Computed values

1. GaN (P63mc) with Y on 2.78% of the Ga sites (1.2×10²¹ cm⁻³), periodic array of neutral dopants, at the undoped r2SCAN lattice, no spin-orbit coupling: DFT-r2SCAN (remark: not checked against measurements) Ω_cell × rms electron–dopant matrix element Mkk′ for k and k′ 0.61 Å⁻¹ apart at 1.21 eV from the band edge 27 eV Å³
2. Y-substituted cubic SrTiO₃ (Pm-3m) ([Y] = 6.2×10²⁰ cm⁻³, 3.7% of Sr sites), neutral dopants in a periodic supercell, undoped r2SCAN lattice parameters, without SOC: TASK on r²SCAN geometries (remark: not checked against measurements; forms that distort the whole host were lower) Ω_cell × rms electron–dopant matrix element Mkk′ for k and k′ 0.54 Å⁻¹ apart at 0.04 eV from the band edge 2 eV Å³
3. heavily Sb-doped Si₃Ge (P-4m2) with 1.04% substitution on the Si sublattice (3.8×10²⁰ cm⁻³), ordered alloy, neutral dopants (periodic supercell), site neighbored by 2 Si and 2 Ge, pristine r2SCAN lattice, site symmetry mm2, spin-orbit coupling excluded: HSE06 on r²SCAN geometries (remark: not checked against measurements; another form is close in energy, and other methods may prefer it) Ω_cell × rms electron–dopant matrix element Mkk′ for k and k′ 0.57 Å⁻¹ apart at 0.21 eV from the band edge 3 eV Å³
4. tungsten-doped Ga₂O₃ in the α (R-3c) phase (W on 3.12% of Ga sites, 1.3×10²¹ W atoms per cm³), periodic charge-neutral dopants, lattice of the undoped crystal from r2SCAN, site point group 3, no spin-orbit coupling: HSE06 on r²SCAN geometries (remark: not checked against measurements) Ω_cell × rms electron–dopant matrix element Mkk′ for k and k′ 0.70 Å⁻¹ apart at 1.31 eV from the band edge 41 eV Å³
5. heavily Hf-doped α-Ga₂O₃ (R-3c), [Hf] = 6.5×10²⁰ cm⁻³ (1.56% of Ga sites), neutral dopants in a periodic supercell, undoped r2SCAN lattice parameters, without SOC: DFT-r2SCAN (remark: not checked against measurements) Ω_cell × rms electron–dopant matrix element Mkk′ for k and k′ 0.59 Å⁻¹ apart at 1.04 eV from the band edge 21 eV Å³
6. S-substituted AlAs (F-43m, 1.56% S occupancy on the As site, 3.4×10²⁰ cm⁻³), neutral dopants in a periodic supercell, undoped r2SCAN lattice parameters, without SOC: TASK on r²SCAN geometries (remark: not checked against measurements) Ω_cell × rms electron–dopant matrix element Mkk′ for k and k′ 1.11 Å⁻¹ apart at 0.00 eV from the band edge 49 eV Å³
7. substitutionally Ga-doped w-CdS (P6₃mc), Ga_Cd at 1.39% site fraction of the Cd sublattice, 2.8×10²⁰ cm⁻³, ordered neutral dopants, r2SCAN+rVV10 lattice parameters of the pristine host, spin-orbit coupling neglected: DFT-r2SCAN (remark: not checked against measurements) Ω_cell × rms electron–dopant matrix element Mkk′ for k and k′ 0.31 Å⁻¹ apart at 0.46 eV from the band edge 190 eV Å³
8. Zn₂SnO₄ (P₄₁₂₂) with 3.12% of the Zn atoms replaced by Ti (7.7×10²⁰ cm⁻³), ordered neutral dopants, site CN = 6 (O neighbors), undoped-host lattice (r2SCAN), w/o SOC: TASK on r²SCAN geometries (remark: not checked against measurements) Ω_cell × rms electron–dopant matrix element Mkk′ for k and k′ 0.63 Å⁻¹ apart at 1.11 eV from the band edge 17 eV Å³
9. Sc-substituted InP (F-43m, 1.56% Sc occupancy on the In site, 3.1×10²⁰ cm⁻³), ordered neutral dopants, r2SCAN+rVV10 lattice parameters of the pristine host, spin-orbit coupling neglected: TASK on r²SCAN geometries (remark: not checked against measurements) Ω_cell × rms electron–dopant matrix element Mkk′ for k and k′ 0.93 Å⁻¹ apart at 0.88 eV from the band edge 110 eV Å³
10. In2O3 (Ia-3) with Mo on 3.12% of the In sites (9.5×10²⁰ cm⁻³), periodic array of neutral dopants, site beside 6 O, at the undoped r2SCAN lattice, site symmetry -3, no spin-orbit coupling: HSE06 on r²SCAN geometries (remark: not checked against measurements; another form is close in energy, and other methods may prefer it) Ω_cell × rms electron–dopant matrix element Mkk′ for k and k′ 0.62 Å⁻¹ apart at 1.21 eV from the band edge 64 eV Å³
11. Zn₂SnO₄ (P₄₁₂₂) doped with 1.5×10^21 cm^-3 Ge on Sn sites (12.5% substitution), neutral dopants in a periodic supercell, undoped r2SCAN lattice parameters, without SOC: HSE06 on r²SCAN geometries (remark: not checked against measurements) Ω_cell × rms electron–dopant matrix element Mkk′ for k and k′ 0.81 Å⁻¹ apart at 1.69 eV from the band edge 17 eV Å³
12. Ge_Zn-doped MgZnO₂ (Pmc2_1, 3.12% of Zn sites, 6.6×10^20 cm^-3), ordered-alloy crystal, periodically repeated neutral dopant, fixed undoped r2SCAN cell, mirror-only (m) site, no spin–orbit coupling: TASK on r²SCAN geometries (remark: not checked against measurements; another form is close in energy, and other methods may prefer it) Ω_cell × rms electron–dopant matrix element Mkk′ for k and k′ 0.56 Å⁻¹ apart at 0.78 eV from the band edge 210 eV Å³
13. diamond (Fd-3m) with Si on 3.12% of the C sites (5.5×10²¹ cm⁻³), periodic array of neutral dopants, at the undoped r2SCAN lattice, no spin-orbit coupling: DFT-r2SCAN (remark: not checked against measurements) Ω_cell × rms electron–dopant matrix element Mkk′ for k and k′ 1.25 Å⁻¹ apart at 0.34 eV from the band edge 20 eV Å³
14. F-43m phase of BP with Ge-for-B substitution at 6.25% of the B positions (doping level 2.7×10²¹ cm⁻³), neutral dopants in a periodic supercell, undoped r2SCAN lattice parameters, without SOC: DFT-r2SCAN (remark: not checked against measurements) Ω_cell × rms electron–dopant matrix element Mkk′ for k and k′ 1.39 Å⁻¹ apart at 0.10 eV from the band edge 80 eV Å³
15. Nb_Zn-doped MgZnO₂ (Pmc2_1, 3.12% of Zn sites, 6.6×10^20 cm^-3), ordered alloy, periodically repeated neutral dopants, lattice constants fixed at the undoped r2SCAN values, no SOC: LAK on r²SCAN geometries (remark: not checked against measurements) Ω_cell × rms electron–dopant matrix element Mkk′ for k and k′ 0.56 Å⁻¹ apart at 0.78 eV from the band edge 63 eV Å³
16. 2H-WSe₂:Re (P63/mmc, [Re] = 5.0×10²⁰ cm⁻³, 3.12% of W sites), bulk vdW solid, neutral dopant array, undoped-host lattice parameters from r2SCAN+rVV10, site point group mm2, SOC off: LAK on r²SCAN+rVV10 geometries (remark: not checked against measurements; another form is close in energy, and other methods may prefer it) Ω_cell × rms electron–dopant matrix element Mkk′ for k and k′ 1.10 Å⁻¹ apart at 0.02 eV from the band edge 28 eV Å³
17. Zn₂SnO₄ (P₄₁₂₂) with 3.12% of the Zn atoms replaced by Al (7.7×10²⁰ cm⁻³), ordered neutral dopants, site CN = 6 (O neighbors), undoped-host lattice (r2SCAN), w/o SOC: LAK on r²SCAN geometries (remark: not checked against measurements) Ω_cell × rms electron–dopant matrix element Mkk′ for k and k′ 0.63 Å⁻¹ apart at 1.11 eV from the band edge 22 eV Å³
18. ZnO (P63mc) with Nb on 1.39% of the Zn sites (5.9×10²⁰ cm⁻³), periodic array of neutral dopants, at the undoped r2SCAN lattice, site symmetry m, no spin-orbit coupling: TASK on r²SCAN geometries (remark: not checked against measurements; another form is close in energy, and other methods may prefer it) Ω_cell × rms electron–dopant matrix element Mkk′ for k and k′ 0.40 Å⁻¹ apart at 0.54 eV from the band edge 26 eV Å³
19. MgZnO2 (Pmc21) with Si on 12.5% of the Mg sites (2.6×10²¹ cm⁻³), ordered alloy, periodic array of neutral dopants, at the undoped r2SCAN lattice, no spin-orbit coupling: HSE06 on r²SCAN geometries (remark: not checked against measurements) Ω_cell × rms electron–dopant matrix element Mkk′ for k and k′ 0.96 Å⁻¹ apart at 1.88 eV from the band edge 50 eV Å³
20. wurtzite-structure CdSe (P6₃mc) with an Br concentration of 1.1×10²¹ cm⁻³, i.e. 6.25% of the Se replaced, ordered neutral dopants, r2SCAN+rVV10 lattice parameters of the pristine host, spin-orbit coupling neglected: DFT-r2SCAN (remark: not checked against measurements) Ω_cell × rms electron–dopant matrix element Mkk′ for k and k′ 0.45 Å⁻¹ apart at 0.98 eV from the band edge 33 eV Å³
21. B-substituted InAs (F-43m, 1.56% B occupancy on the In site, 2.8×10²⁰ cm⁻³), ordered neutral dopants, r2SCAN+rVV10 lattice parameters of the pristine host, spin-orbit coupling neglected: DFT-r2SCAN (remark: not checked against measurements) Ω_cell × rms electron–dopant matrix element Mkk′ for k and k′ 0.45 Å⁻¹ apart at 1.25 eV from the band edge 200 eV Å³
22. R3m InGaZnO₄ with Tl substituted for 6.25% of the Ga atoms (7.7×10²⁰ cm⁻³), gallium and zinc occupying different crystal layers, neutral dopant superlattice, r2SCAN cell parameters of the undoped host, SOC excluded: DFT-r2SCAN (remark: not checked against measurements) Ω_cell × rms electron–dopant matrix element Mkk′ for k and k′ 0.60 Å⁻¹ apart at 1.09 eV from the band edge 190 eV Å³
23. Zn₂SnO₄ (P₄₁₂₂) with 6.25% of the Sn atoms replaced by Ta (7.7×10²⁰ cm⁻³), neutral dopants in a periodic supercell, undoped r2SCAN lattice parameters, without SOC: LAK on r²SCAN geometries (remark: not checked against measurements) Ω_cell × rms electron–dopant matrix element Mkk′ for k and k′ 0.63 Å⁻¹ apart at 1.11 eV from the band edge 32 eV Å³
24. R3m InGaZnO₄ with Ce substituted for 6.25% of the Ga atoms (7.7×10²⁰ cm⁻³), gallium and zinc occupying different crystal layers, neutral dopant superlattice, r2SCAN cell parameters of the undoped host, SOC excluded: DFT-r2SCAN (remark: not checked against measurements; its carriers are neither clearly free nor bound) Ω_cell × rms electron–dopant matrix element Mkk′ for k and k′ 0.60 Å⁻¹ apart at 1.09 eV from the band edge 78 eV Å³
25. cubic SrTiO3 (Pm-3m) with W on 12.5% of the Ti sites (2.1×10²¹ cm⁻³), periodic array of neutral dopants, at the undoped r2SCAN lattice, no spin-orbit coupling: DFT-r2SCAN (remark: not checked against measurements) Ω_cell × rms electron–dopant matrix element Mkk′ for k and k′ 0.80 Å⁻¹ apart at 0.09 eV from the band edge 87 eV Å³
26. rutile GeO₂ (P42/mnm) with a 6.25% Sn fraction on the Ge sublattice (2.2×10²¹ cm⁻³), neutral dopants in a periodic supercell, undoped r2SCAN lattice parameters, without SOC: LAK on r²SCAN geometries (remark: not checked against measurements) Ω_cell × rms electron–dopant matrix element Mkk′ for k and k′ 0.90 Å⁻¹ apart at 1.89 eV from the band edge 3 eV Å³
27. heavily hafnium-doped ZnO (P63mc, 6.25% of the zinc replaced, 2.6×10²¹ dopant atoms/cm³), regular array of uncharged dopant atoms, r2SCAN-optimized cell of the undoped host, site point group 3m, spin-orbit effects omitted: LAK on r²SCAN geometries (remark: not checked against measurements; another form is close in energy, and other methods may prefer it) Ω_cell × rms electron–dopant matrix element Mkk′ for k and k′ 0.60 Å⁻¹ apart at 1.05 eV from the band edge 40 eV Å³
28. hexagonal InN (P63mc) in which C substitutes for 1.39% of the In (dopant concentration 4.5×10²⁰ cm⁻³), neutral-dopant supercell, cell held at the pristine r2SCAN lattice, mirror-only site symmetry, spin-orbit coupling omitted: LAK on r²SCAN geometries (remark: not checked against measurements) Ω_cell × rms electron–dopant matrix element Mkk′ for k and k′ 0.37 Å⁻¹ apart at 0.90 eV from the band edge 5 eV Å³
29. 2H-WS2 (P63/mmc) with I on 2.08% of the S sites (7.7×10²⁰ cm⁻³), bulk layered crystal, periodic array of neutral dopants, at the undoped r2SCAN+rVV10 lattice, no spin-orbit coupling: r²SCAN on r²SCAN+rVV10 geometries (remark: not checked against measurements; its carriers are neither clearly free nor bound) Ω_cell × rms electron–dopant matrix element Mkk′ for k and k′ 0.66 Å⁻¹ apart at 0.00 eV from the band edge 63 eV Å³
30. silicon-doped Ga₂O₃ in the α (R-3c) phase (Si on 6.25% of Ga sites, 2.6×10²¹ Si atoms per cm³), neutral dopants in a periodic supercell, undoped r2SCAN lattice parameters, without SOC: DFT-r2SCAN (remark: not checked against measurements) Ω_cell × rms electron–dopant matrix element Mkk′ for k and k′ 0.86 Å⁻¹ apart at 1.91 eV from the band edge 24 eV Å³
31. Si3Ge (P-4m2) with Pb on 6.25% of the Ge sites (7.5×10²⁰ cm⁻³), ordered alloy, periodic array of neutral dopants, at the undoped r2SCAN lattice, no spin-orbit coupling: HSE06 on r²SCAN geometries (remark: not checked against measurements) Ω_cell × rms electron–dopant matrix element Mkk′ for k and k′ 0.57 Å⁻¹ apart at 0.21 eV from the band edge 16 eV Å³
32. Te-substituted InSb (F-43m, 6.25% Te occupancy on the Sb site, 9.0×10²⁰ cm⁻³), ordered neutral dopants, r2SCAN+rVV10 lattice parameters of the pristine host, spin-orbit coupling neglected: TASK on r²SCAN geometries (remark: not checked against measurements) Ω_cell × rms electron–dopant matrix element Mkk′ for k and k′ 0.96 Å⁻¹ apart at 0.72 eV from the band edge 37 eV Å³